Computed values

Fe2KLaO6 (No. 123) by PBEsol => density of states within about 0.4 eV of the Fermi energy 0.305 states/eV per atom, largest atomic spin magnetic moment 2.456 μB
quadruple perovskite Cu3EuMn4O12, vanadium at the Mn position, 1 in 8 by r²SCAN (remark: not the ground state; doubtful: the cells may be in different spin or electronic states, so their differences needn't come from the stated change) => density of states within about 0.4 eV of the Fermi energy 0.285 states/eV per atom, spin polarisation near the Fermi level 27.10 %, total magnetization of the cell 38.83 μB
S5SeTaW2 (No. 8), P_S center (site 3 of 3), 20% P by optB88-vdW => density of states within about 0.4 eV of the Fermi energy 0.557 states/eV per atom
MgPd6Zn5 (No. 65), neutral V_Zn center (site 3 of 3), 36-atom cell by BEEF-vdW => density of states within about 0.4 eV of the Fermi energy 0.242 states/eV per atom